Calculated properties

Formula; Symmetry; Theory; Result; experiment
Pd6Bi4O19; No. 197; r2SCAN; "electrons per atom (filled shells, O 2p) 4.8; band centre from the Fermi level (filled shells, O 2p) -3.11 eV"; -
Na5GeAs3; P21/c; r2SCAN; "mean Bader charge (Na) 0.81 e; mean Bader charge (Ge) 0.39 e; mean Bader charge (As) -1.48 e"; -
Pu2RbCl7; No. 65; r2SCAN+U; "nearest neighbours (Pu–Cl) 2.72 Å; nearest neighbours (Rb–Cl) 3.72 Å"; -
olivine iron silicon sulfide; -; HSE06; computed band gap 2.26 eV; band gap 1.54 eV (direct)
MgIrGe; P4/nmm; r2SCAN; "nearest neighbours (Ir–Ge) 2.53 Å; nearest neighbours (Mg–Ge) 2.74 Å"; -
Ir3MnLa2Si4; No. 115; r2SCAN; resistivity times mean free path along worst axis 75.8 ×10⁻¹⁶ Ω m²; -
Y2Si9B36C; No. 8; r2SCAN shifted to the HSE06 gap; "computed onset above band gap 0.34 eV; onset of direct absorption at 10 per μm 3.03 eV; direct absorption at 589 nm 0.072 per μm; efficiency of an ideal solar cell 0.5 μm thick by direct absorption 13.8 %"; -
PuPm3La2N6; No. 12; r2SCAN; volume 17.0 Å³ per atom; -
NiZr2; No. 12; r2SCAN; "unscreened plasma energy of free electrons 3.22 eV; least unscreened plasma energy over polarisations 2.65 eV; lowest plasmon 16.19 eV; plasmonic quality −ε1/ε2 at 633 nm 0.10; sunlight absorbed by an opaque piece 39 %; daylight through a 10 nm film 18 %"; -
C4H2N5NaO; No. 14; r2SCAN+rVV10; "electrons per atom (filled shells, H 1s) 0.4; band centre from the valence band top (filled shells, H 1s) -5.63 eV"; -
Ba3CuU2S9; Cm; r2SCAN+rVV10; electron effective mass 4.40 electron masses; -
Ga6ZnCa; No. 123; r2SCAN; "mean Bader charge (Ca) 1.41 e; mean Bader charge (Zn) -0.17 e; mean Bader charge (Ga) -0.21 e"; -
HoCoGe2; Cmcm; r2SCAN; "unscreened plasma energy of free electrons 4.73 eV; least unscreened plasma energy over polarisations 2.77 eV; lowest plasmon 16.84 eV; sunlight absorbed by an opaque piece 47 %; daylight through a 10 nm film 37 %; width of hyperbolic range 0.00 eV"; -
La2Ni2Ge3; Cmcm; r2SCAN; mean interband ε2 from 800 to 2500 nm 28; -
LaRuGa3; Pm-3m; r2SCAN; volume 19.0 Å³ per atom; -
CoYP; No. 109; r2SCAN; "states at the Fermi level per eV per atom of its element (Y 4d) 0.47; states at the Fermi level per eV per atom of its element (Co 3d) 1.21; states at the Fermi level per eV per atom of its element (P 3p) 0.31"; -
Y4GaCTe; Cmcm; r2SCAN; computed band gap with spin-orbit coupling 0.00 eV; -
UAg2CeO2Te2; No. 99; r2SCAN; "energy above hull 79 meV/atom; cohesive energy 5.05 eV/atom; density 8.45 g/cm³; formation energy with spin-orbit coupling -1.862 eV/atom"; -
InPt4Ba2As3; No. 115; r2SCAN; formation energy -0.80 eV per atom; -
ZrAsH; No. 187; r2SCAN; formation energy -1.07 eV per atom; -
Hf2ZrIrAu2Ga3; Amm2; r2SCAN; "absorption of a small sphere in water (400 to 700 nm) 12 μm²/μm³; absorption of a small sphere in water (700 to 1350 nm) 5.1 μm²/μm³"; -
K5Pa3Se8; R-3m; r2SCAN+rVV10; "computed least direct gap 0.31 eV; computed band gap with spin-orbit coupling 0.24 eV"; -
CuSb2F8; No. 12; r2SCAN+rVV10; formation energy -2.26 eV per atom; -
In4AuY5; No. 123; r2SCAN; "mean Bader basin volume (Y) 18.0 Å³; mean Bader basin volume (Au) 30.6 Å³; mean Bader basin volume (In) 34.5 Å³"; -